First-principles data

Within SevenNet-l3i5 (machine-learned potential), N(Se) in Cu2CdSiSe4 [No. 121] (on 1 of 16 sublattice sites) is found to have a ΔE_sub of 1.36 eV.